Crystal & Space group & System & Method & Remark & Result \\
\hline
non-crystalline SiO$_2$ & - & reaction Si-O + CH3OH → Si-OCH3 + H-O of one molecule with one Si-O bond, transition state for attack on a representative 1.62 Å Si–O bond, attacked Si coordinated by 4 O, leaving O by 2 Si at 142° to that bond & r2SCAN+rVV10 & a learned potential made the glass & imaginary wavenumber with the rest of the glass held still 441 cm-1; distance from the attacked Si to the leaving O 2.00 Å; distance from the attacked Si to the molecule's O 1.75 Å; distance from the molecule's O to the transferred H 1.23 Å; distance from the leaving O to the transferred H 1.16 Å \\
the reaction CH2C(O)CHC(CH)O* + O* → CH2C(O)CHC(C)O* + OH* on Mo(321) & - & - & harmonic transition-state theory on r2SCAN+rVV10//rev-vdW-DF2 & the same calculation in rev-vdW-DF2 missed its lab check on barriers & log10 of the forward rate constant in s⁻¹ (200 °C, per site at unit coverages) 0.4; log10 of the forward rate constant in s⁻¹ (300 °C, per site at unit coverages) 2.7; log10 of the forward rate constant in s⁻¹ (400 °C, per site at unit coverages) 4.2; log10 of the backward rate constant in s⁻¹ (300 °C, per site at unit coverages) 3.9 \\
aqueous cleavage of the Si-Si bond of SiH-Si across the dimer of a nine-atom cage cut from Si(100) and capped with H (a cluster model of silicon) by water & - & direct reaction in pure water with 3 more waters included explicitly, no intermediate adduct & ωB97M-V/SMD//B3LYP-D4 & this method missed its lab check & Gibbs energy of the reactant complex relative to the separated reactants (25 °C) 21.5 kJ/mol; Gibbs energy of the first transition state relative to the separated reactants (Si-O forms, Si-Si breaks and H transfer, 25 °C) 96.8 kJ/mol; Gibbs energy of the intermediate relative to the separated reactants (with the bond broken and a new group on the center, 25 °C) 90.1 kJ/mol; Gibbs energy of the second transition state relative to the separated reactants (2 H transfers, 25 °C) 95.3 kJ/mol; Gibbs energy of the product complex relative to the separated reactants (25 °C) -34.4 kJ/mol \\
amorphous InGaZnO$_4$ (a-InGaZnO$_4$) & - & In atom (bonded to 5 O at 2.08 to 2.31 Å), defect-free quenched configuration #7 & LAK on r2SCAN geometries & such values missed their lab check, which had only other elements; a learned potential made the glass & quadrupole coupling C_Q of ¹¹⁵In 168 MHz \\
B3-type AlN with cation-site occupancies of 25% Zn and 8.33% W & - & stress-free, Al$_{32}$Zn$_{12}$W$_4$N$_{48}$ SQS supercell, one configuration & r2SCAN+rVV10 & - & volume per cation site 22.07 Å³ \\
adsorbate-free Ge(001)-(2×1) & - & reaction SiH3CH3(g) → SiH2CH3* + H* (dissociative adsorption; SiH2CH3 goes to the Ga atom and H to the Ge atom) at the two atoms of one dimer (bare Ge and bare Ga), surface cell area 2.56 nm² & r2SCAN+rVV10 & this method missed its lab check on barriers; one fragment hasn't reached its own site & activation barrier (from the adsorbed state) 0.73 eV; transition-state energy (relative to the separated reactants) 0.25 eV; overall barrier (largest rise from any state to a later one) 0.73 eV \\
WO⁻ formation through loss of neutral OH in DEA to gaseous WO(OH) & - & - & CCSD(T)//ωB97X-D3(BJ) & not checked against measurements & thermochemical threshold energy at 0 K 3.80 eV \\
amorphous phase of In-Ga-Zn-O with 2:3:1 cation stoichiometry & - & Zn atom (neighbours O at 1.96, 2.00, 2.04 and 2.06 Å; nearest metal In at 2.77 Å; 1.62 Å from the defect) at an O vacancy (charge +1; the missing O was bonded to 2 In, 1 Ga and 1 Zn; nearest metals Zn at 1.6 Å, In at 1.9 Å, In at 2.4 Å, Ga at 2.6 Å and Ga at 3.7 Å) & HSE06 on r2SCAN geometries & a learned potential made the glass; it may ionize in a larger cell; this form is never the stable one in HSE06 & net s spin on the atom (in its PAW sphere) 0.011 electrons; net p spin on the atom (in its PAW sphere) 0.010 electrons; net d spin on the atom (in its PAW sphere) 0.012 electrons \\
the gas-phase dissociation Ti(SH)2 → Ti(SH) + SH & - & - & r2SCAN-D4//ωB97X-D3(BJ) & not checked against measurements & bond dissociation energy at 0 K 3.71 eV \\
polar Pca2₁ phase of Hf$_{0.5}$Zr$_{0.5}$O$_2$ with 6.25 cat.% La and compensating vacancies on 1.56% of O sites & - & (111) thin film, in-plane biaxial strain -3%, one Hf$_{15}$Zr$_{15}$La$_2$O$_{63}$ quasirandom supercell, homogeneous ferroelectric switching along the Pbcm path in which O²⁻ penetrates the cation planes & PBEsol & not checked against measurements & switching barrier 115.2 meV per formula unit; energy of the reversed state relative to the start, with the dopants left in place 16.0 meV per formula unit; spontaneous polarization (half the charge switched along c) 63.4 μC/cm² \\
clean (100)-oriented TiN surface & - & MoOF4 adsorbed on a full inhibitor layer of acetic acid (bound by AcOH → C2H3O2* + ½ H2; 5.6 per nm²), 1.78 nm² surface unit cell & r2SCAN+rVV10 & not checked against measurements; its electronic state is in doubt; the adsorbed precursor is ionized, so this holds only at about one per cell & molecular adsorption energy (negative if bound) -1.38 eV \\
bare Ru(0001) & - & C atom (bonded to 3 H and O) of intact adsorbed MeOH, coverage 0.99 per nm² & r2SCAN on r2SCAN+rVV10 geometries & - & Bader charge of C (ground state) 0.40 e; Bader charge of C (with the core hole, counting its charge) -0.66 e; adsorbate's gain of Bader electrons with the core hole (which overstates the charge transfer) 0.42 \\
neutral Ba atom interacting with a neutral Ir atom in vacuum & - & pair energy minus the sum of the isolated-atom energies, lowest state found & scalar-relativistic r2SCAN & not checked against measurements; lacks spin-orbit coupling, which matters here & interaction energy (1.2 Å apart) 126.8 eV; interaction energy (1.3 Å apart) 77.99 eV; interaction energy (1.4 Å apart) 47.12 eV; interaction energy (1.5 Å apart) 27.41 eV; interaction energy (1.6 Å apart) 14.80 eV; interaction energy (1.8 Å apart) 1.831 eV \\
wz-GaN with a cation-site Gd concentration of 16.7% & - & (0001) film, +3% biaxial strain, one Ga$_{40}$Gd$_8$N$_{48}$ SQS, lowest-barrier unconstrained switching path found, 48 f.u. & r2SCAN+rVV10 & not checked against measurements & switching barrier 75.6 meV per formula unit \\
Ca:HfO$_2$ in the antipolar Pbca phase, 3.12 cation% Ca, with compensating V_O on 1.56% of O sites & - & Hf$_{31}$CaO$_{63}$ SQS supercell, one configuration, matched to the polar phase's (111) plane at 0% biaxial strain, own lowest-energy orientation & PBEsol & not checked against measurements & calculated band gap (counting any defect levels) 3.86 eV \\
m-HfO$_2$ (P21/c) & - & lattice-matched to the polar phase's (001) plane under +3% biaxial strain, in its own preferred orientation by energy & r2SCAN+rVV10 & not checked against measurements & mean static permittivity (at fixed strain) 17.7; static permittivity normal to the film (at fixed strain, with its long axis in the film's plane and its twofold axis in the film's plane) 19.7; mean optical permittivity 4.56; lowest principal static permittivity (at fixed strain) 15.0; middle principal static permittivity (at fixed strain) 18.3; highest principal static permittivity (at fixed strain) 19.8 \\
the aqueous oxidation of the Si-H bond of Si(OH)F2-H by peracetic acid & - & 3 further explicit waters, etchant at 1 mol/L, multistep oxidation & ωB97M-V/C-PCM//B3LYP-D4 & this method missed its lab check; the change with temperature is unreliable; probably too high, as this functional overestimates saddles with a long O-O bond & log10 of the Eyring rate per bond in s⁻¹ (80 °C, 1 mol/L of etchant) -1.7 \\
cubic Ir & Fm-3m, #225 & free-standing (100) slab, 3.08 nm thick,, 16 ML, T = 300 K, I ∥ [001] & RPBE on rescaled r2SCAN geometries & not checked against measurements & ballistic conductance per width (Fermi level shifted by -0.2 eV) 65.9 G₀/nm; ballistic conductance per width (Fermi level shifted by -0.1 eV) 67.0 G₀/nm; ballistic conductance per width (Fermi level shifted by +0.1 eV) 69.8 G₀/nm; ballistic conductance per width (Fermi level shifted by +0.2 eV) 68.8 G₀/nm \\
amorphous In-Zn oxide (In:Zn = 1:1) & - & In atom (with a share of the trapped electrons; neighbours O at 2.08, 2.14 and 2.23 Å; nearest metal In at 2.83 Å; 1.76 Å from the defect) at an O vacancy (charge 0; the missing O was bonded to 3 In; nearest metals In at 1.8 Å, In at 1.9 Å, In at 2.7 Å, Zn at 3.0 Å and Zn at 3.3 Å) & r2SCAN & not checked against measurements; a learned potential made the glass; with the core hole its sign may differ & initial-state In 1s binding-energy shift (relative to its element's mean in the defect-free film) 0.56 eV; initial-state In 1s binding-energy shift (relative to the same atom without the defect) 0.33 eV \\
free-standing brookite TiO$_2$(001) slab with 6 cation layers & - & indices for (a, b, c) = (9.2, 5.4, 5.1) Å, 1 NH$_3$(ads) per 50 Å² on each side & r2SCAN+rVV10 & not checked against measurements; sensitive to the arrangement of H; the k-mesh can miss a band edge & ionisation energy (mean of both faces) 6.26 eV; electron affinity (mean of both faces) 3.68 eV; calculated band gap (counting any surface states) 2.59 eV \\
the reaction RhCp(CO)2* + H* → Rh(CO)2* + CpH* on Rh(111) & - & - & optB88-vdW//rev-vdW-DF2 & this method puts whole depositions too far uphill & reaction energy (each species adsorbed separately) -0.14 eV \\
one Mo adatom on strained Cu(110) (ε$_{xx}$ = ε$_{yy}$ = +3%) & - & - & r2SCAN+rVV10 & not checked against measurements; the adatom is metastable, as it's lower once it enters or rearranges the surface & hopping diffusion barrier in the easiest direction 0.144 eV; hopping diffusion barrier in the second easiest direction 1.265 eV; barrier for exchange with a surface atom 0.245 eV \\
CaCu4P2 & P42/mnm & r2SCAN structure & PBEsol & - & ballistic conductance per area (across the (001) plane) 0.342 ×10¹⁵ S/m²; ballistic conductance per area (across the (100) plane) 0.193 ×10¹⁵ S/m²; ballistic conductance per area (across the (110) plane) 0.199 ×10¹⁵ S/m²; ballistic conductance per area (across the (101) plane) 0.337 ×10¹⁵ S/m²; ballistic conductance per area (across the (111) plane) 0.326 ×10¹⁵ S/m² \\
gas-phase reaction GaCl2(SMe) → GaCl2 + SMe & - & - & r2SCAN-D4//PBE0-D3(BJ) & not checked against measurements & bond dissociation enthalpy at 298 K 305.6 kJ/mol \\
reaction Ni(Me-amd)2* → Ni(CH3NC(CH3)NCH2)(Me-amd)* + H* on Al/Ni-terminated NiAl(110) & - & Me-amd: N,N'-dimethylacetamidinate & r2SCAN+rVV10//rev-vdW-DF2 & this method puts whole depositions too far uphill & reaction energy (each species adsorbed separately) 0.07 eV \\
gaseous PH(NMe2) & - & name: (dimethylamido)hydridophosphorus & CCSD(T)//ωB97X-D3(BJ) & not checked against measurements & vertical ionization energy 6.73 eV; adiabatic ionization energy 6.62 eV; vertical electron affinity 0.15 eV; adiabatic electron affinity 0.77 eV; anion vertical detachment energy 1.18 eV \\
bare (-111) surface of monoclinic ZrO$_2$ & - & surface Zr atom (bonded to 6 O, and to N of the adsorbate; 0.8 Å below the adsorbate-free surface's top heavy atom; one of 2 alike) beside intact adsorbed Hf(NEtMe)4, adsorbed at an areal density of 0.75/nm² & PBEsol ΔSCF on r2SCAN+rVV10 geometries & its lab check passed, but had no case like this; less sure for a transition metal in a compound & core-level Zr 3d5/2 binding-energy shift (relative to the substrate's own line) -0.31 eV \\
C & Fd-3m & Er on C's site, with the pure elements as reservoirs & r2SCAN with HSE06 band edges & not converged with the cell's size; the guest's 4f shell is frozen; not checked against measurements & formation energy with Fermi level in mid gap 15.80 eV; most stable charge with Fermi level in mid gap -1 e \\
InP & - & Y$_{\mathrm{In}}$ center & r2SCAN+rVV10 & - & Bader charge of the Y atom (defect charge 0) 1.85 e \\
amorphous Si3N4 with 4.3 NH2 and 4.3 NH per nm² & - & reaction N-H* + Hf(NMe2)4 → N-Hf(NMe2)3* + HNMe2 (Hf(NMe2)4 = tetrakis(dimethylamido)hafnium) at a full inhibitor layer of butyltrihydroxysilane (bound by Si(nBu)(OH)3 + NH2* → SiC4H11O3* + NH3; 3.4 per nm²), less one molecule per cell,, 1.16 nm² cell, gas at 10 Pa & transition-state theory on optB88-vdW//r2SCAN+rVV10 & not checked against measurements; an unconfirmed saddle; its edge-sharing tetrahedra may be unusually reactive; one patch of a glass that a learned potential made; the reference layer relaxed to a lower form; the slab has a lower form; with estimated vibrations & log10 of the rate constant of the reaction from the adsorbed state in s⁻¹ (250 °C) -6.9 \\
Br-atom loss on electron ionization of gaseous PbBr$_3$ (products: PbBr$_2$⁺ + Br + 2 e⁻) & - & - & B2GP-PLYP-D3(BJ)//ωB97X-D3(BJ) & not checked against measurements & thermochemical threshold energy at 0 K 10.13 eV \\
CuAu-ordered Ga$_{0.5}$Al$_{0.5}$As & - & Cu$_{\mathrm{Al}}$ center, alloy with ordered site occupancies & DD-RSH-CAM & may be too deep; less sure for a partly filled d or f shell; this method missed its lab check & transition level above valence band (0/-1) 0.10 eV; transition level below conduction band (0/-1) 1.93 eV; transition level above valence band (-1/-2) 1.31 eV; transition level below conduction band (-1/-2) 0.72 eV \\